First-principles data

[vdW-DF-cx] HfTe2 in P-3m1, sheet, 1 layer: electronic DOS in a window of about ±0.2 eV centered on the Fermi energy = 0.296 states/eV per atom
[PBE] MoRuAl₄ in Cmmm, no. 65: electronic DOS in a window of about ±0.2 eV centered on the Fermi energy = 0.924 states/eV per atom, Hill-averaged shear modulus GH = 40.78 GPa, Young's modulus (Voigt–Reuss–Hill average) = 112.1 GPa, VRH Poisson's ratio = 0.375, speed of sound (longitudinal, polycrystalline) = 5.964 km s⁻¹, speed of sound (shear waves, polycrystal) = 2.670 km s⁻¹
[PBEsol] Ni (111), 10.2 Å film: electronic DOS in a window of about ±0.2 eV centered on the Fermi energy = 1.820 states/eV per atom, spin polarization near the Fermi level = -80.83 %, maximum local spin moment = 0.701 μ_B
[PBE+D3(BJ)] ZrTe₂ in P3̄m1, no. 164, sheet, 4 layers: electronic DOS in a window of about ±0.2 eV centered on the Fermi energy = 0.335 states/eV per atom
[PBEsol+U] delafossite PdCoO₂ (112̄0) in R3̄m, no. 166, 8.6 Å film: electronic DOS in a window of about ±0.2 eV centered on the Fermi energy = 0.256 states/eV per atom
[PBE+D4] rhombohedral Sb (0001) in R3̄m, no. 166, 11.1 Å film: electronic DOS in a window of about ±0.2 eV centered on the Fermi energy = 0.073 states/eV per atom
[PBEsol] LiB2C4 in Amm2, (010) surface, 3.9 Å film: electronic DOS in a window of about ±0.2 eV centered on the Fermi energy = 0.487 states/eV per atom
[r2SCAN] AuO2, (001) film, about 7 Å thick, with Sb for the outermost Au: electronic DOS in a window of about ±0.2 eV centered on the Fermi energy = 0.235 states/eV per atom
[PBE] YInN₂ (110) in P4/mmm, no. 123, 4.8 Å film: electronic DOS in a window of about ±0.2 eV centered on the Fermi energy = 0.097 states/eV per atom
[r2SCAN] BaIn₂SiGe in I4mm, no. 107 (remark: doubtful): electronic DOS in a window of about ±0.2 eV centered on the Fermi energy = 0.322 states/eV per atom
[LDA (VWN)] MoReS₄ in Cm, no. 8: electronic DOS in a window of about ±0.2 eV centered on the Fermi energy = 0.437 states/eV per atom
[PBE] V₃Mn (010) in Cmmm, no. 65, 8.5 Å film (remark: doubtful): electronic DOS in a window of about ±0.2 eV centered on the Fermi energy = 1.268 states/eV per atom
[PBEsol] TaWMoP₃ (112̄0) in P3m1, no. 156, 8.1 Å film: electronic DOS in a window of about ±0.2 eV centered on the Fermi energy = 0.749 states/eV per atom
[PBEsol] Mo₃Ru₃Co (112̄0) in R3m, no. 160, 6.7 Å film: electronic DOS in a window of about ±0.2 eV centered on the Fermi energy = 1.170 states/eV per atom, spin polarization near the Fermi level = -4.95 %, maximum local spin moment = 1.044 μ_B
[PBE] Mn₂AlB₂ MAB phase (100) in Cmmm, no. 65, 10.1 Å film: electronic DOS in a window of about ±0.2 eV centered on the Fermi energy = 0.507 states/eV per atom, spin polarization near the Fermi level = 17.55 %, maximum local spin moment = 2.584 μ_B
[PBE] CaEu in P6̄m2, no. 187 (remark: doubtful): electronic DOS in a window of about ±0.2 eV centered on the Fermi energy = 1.538 states/eV per atom, spin polarization near the Fermi level = 40.52 %